Simulation summary

cubic gallium nitride, neutral hydrogen in an interstitial position (H_i), 32-atom supercell, Ga-rich conditions
functional: DFT (LDA)
formation enthalpy: 2.67 eV

Ge5Si3 (space group P3m1), neutral Si vacancy (site 2 of 3), 32-atom cell, Si-rich
functional: DFT (PBE)
formation enthalpy: 2.07 eV

graphite (C) (space group P63/mmc), neutral C vacancy (site 1 of 2), 36-atom cell, from the pure elements
functional: rev-vdW-DF2
formation enthalpy: 7.79 eV

MgGaAlO4 (space group Imma), neutral gallium vacancy (VGa), 28-atom supercell, referenced to the pure elements
functional: DFT (r2SCAN)
remark: doubtful: it includes the strain energy of another functional's geometry
formation enthalpy: 9.58 eV

ordered Hf1.5Zr1.5CN (space group P1), neutral nitrogen self-interstitial (N_i), 30-atom supercell, referenced to the pure elements
functional: PET-OMat-S (machine-learned potential)
formation enthalpy: -3.26 eV

ScRuP (space group P-62m), neutral scandium-on-ruthenium antisite (ScRu), 27-atom supercell, referenced to the pure elements
functional: DFT (PBEsol)
formation enthalpy: 0.65 eV

ordered CoGe0.25Si0.75 (space group R3), neutral germanium-on-cobalt antisite (GeCo) (next to 6 Co, 1 Ge and 6 Si), 32-atom supercell, referenced to the pure elements
functional: MACE-MPA-0 (machine-learned potential)
formation enthalpy: 3.66 eV

GaAlNAs (space group P3m1), neutral aluminum vacancy (VAl), 36-atom supercell, referenced to the pure elements
functional: DFT (LDA)
remark: doubtful: it includes the strain energy of another functional's geometry
formation enthalpy: 0.91 eV